DFT results

Formula, Functional, Remark, Electronic reaction energy [eV], Reaction free energy with each gas at 1 bar (200 °C) [eV], Reaction free energy with each gas at 1 bar (300 °C) [eV], Reaction free energy with each gas at 1 bar (400 °C) [eV]
reaction Mo((CH3)3CN)2(N(CH3)2)2(g) + 4 O3(g) → Mo(s) + 12 CO(g) + 15 H2(g) + 2 N2(g), RPBE//rev-vdW-DF2, "this method missed its lab check, putting depositions too far uphill", -11.40, -30.79, -34.08, -37.39